Task: estimate the GGA-PBE result for Sr3ZrSn2O9 (Cmmm).
Answer: enthalpy of formation -2.56 eV per atom

Task: estimate the GGA-PBE result for the zinc tantalum oxide Zn2Ta2O7 (C2/m).
Answer: enthalpy of formation -2.27 eV per atom

Q: What does GGA-PBEsol give for the calcium barium zirconium oxide CaBaZr2O6 (P4/mmm)?
A: The enthalpy of formation is -3.31 eV per atom.

Task: estimate the GGA-PBEsol result for the indium aluminum phosphide In2Al3P5 (Imm2).
Answer: enthalpy of formation -0.42 eV per atom

As measured, AlP (F-43m) has a formation enthalpy of -166.5 kJ/mol, or -0.8628 eV/atom (single crystal, 298 K).
Q: What does GGA-PBE give for 2H-AlP?
A: The enthalpy of formation is -0.63 eV per atom.

Q: What does rev-vdW-DF2 give for AuInSTe (I212121)?
A: The enthalpy of formation is -0.20 eV per atom.

In the lab, InS (Pnnm) shows a formation enthalpy of -33 kcal/mol (298 K).
Task: estimate the GGA-PBEsol result for orthorhombic InS (Pnnm) (started as Pnnm).
Answer: enthalpy of formation -0.55 eV per atom

Task: estimate the PET-OMat-S (machine-learned potential) result for Ti4AlN3 MAX phase.
Answer: enthalpy of formation -1.50 eV per atom

Q: What does GGA-PBE give for the titanium gallium oxide TiGaO3 (R3c) (remark: doubtful: it includes the strain energy of another functional's geometry)?
A: The enthalpy of formation is -2.35 eV per atom.

Q: What does GGA-PBE give for MgAl2N2F2 (F-43m)?
A: The enthalpy of formation is -1.70 eV per atom.

Task: estimate the PBE+D3(BJ) result for In2SeS (P-6m2).
Answer: enthalpy of formation -0.54 eV per atom

Q: What does SevenNet-l3i5 (machine-learned potential) give for TiCrCN (R3m) (remark: not the ground state)?
A: The enthalpy of formation is -0.74 eV per atom.